Simulation summary

crystal  case  theory  remark  result
the gas-phase abstraction IrCl(CO)3 + CH3 → Ir(CO)3 + CH3Cl  -  ωB97M-V//ωB97X-D3(BJ)  this method missed its lab check on activation energies; strong spin-orbit coupling is left out  Δ‡H at 298 K (doublet PES, referenced to separated reactants) 81.7 kJ/mol
otherwise H-covered Si(001)-2×1  gain peak (mostly the symmetric C-H stretch of CH3 bonded to Si) in the infrared difference spectrum (after less before, reacting groups only, field normal to the surface, 20 cm-1 line width) of the step SiH3CH3(g) → SiH3* + CH3* (at the two atoms of one dimer (bare Si and bare Ge)), 2.4 nm² cell  r²SCAN+rVV10  not checked against measurements; the product may have lower forms  IR intensity gained per cell (single-line equivalent at equal height) 2.1 km/mol